DFT results

We ran MACE-MPA-0 (machine-learned potential) on a neutral Sn vacancy (site 2 of 2) in SnC (space group P63mc) (under +0.8% of biaxial strain in the (0001) plane, 32-atom cell, Sn-rich) and found that its formation energy is 4.27 eV.